Simulation summary

Compound; Symmetry; Case; Method; D(E) averaged from about 0.2 eV below to about 0.2 eV above E_F [states/eV per atom]
Sc4RhAu2Ag; R-3m; (11-20) surface, 9.4 Å film; DFT (PBEsol); 0.911
Ti2WAl; P4/mmm; (110) surface plane, t_film = 11.4 Å; r2SCAN meta-GGA; 0.859
MgHfBi; -; (100) slab, ~11 Å slab cut parallel to {110} of the tetragonal parent structure, with Cd occupying the outermost Mg sites; DFT-LDA; 0.437
HfNb3CN2; Imm2; (010) surface plane, t_film = 11.1 Å; HSE06 hybrid DFT; 0.350